First-principles data

K₃WS₄(001) [I-43m], t_film = 11.4 Å / DFT-PBEsol / workfunction: 3.2 eV
BaRu₂As₂, (101)-oriented film, thickness ≈ 8 Å, indices referred to the ordered cell / DFT-PBEsol / workfunction: 4.2 eV
La₃GeS₂(11-20) [P-3m1], t_film = 6.4 Å / DFT-r2SCAN / workfunction: 2.9 eV
LaNiCuSi₂, (100)-oriented film, thickness ≈ 8 Å, indices referred to the ordered cell / DFT-r2SCAN / workfunction: 3.9 eV